DFT results

| Compound | Symmetry | Case | Method | Result |
|---|---|---|---|---|
| MgSn5O6 | P4mm, No. 99 | under biaxial strain of -2% in the (001) plane | r2SCAN+D3(BJ) | strain normal to the (001) plane 1.798 % |
| B2 strontium sulfide | - | - | PBEsol | hole mass (harmonic mean over directions) 0.406 m_e |
| TiOsFeAl | F-43m | +1.2% biaxial strain in the (001) plane | HSE06 | density of states within about 0.2 eV of the Fermi level 0.351 states/eV per atom; spin polarisation near the Fermi level 6.70 %; largest spin moment on one atom 3.093 μB |
| pyrite-type GeN2 | - | under biaxial strain of +1% in the (001) plane | HSE06 | calculated band gap 3.65 eV |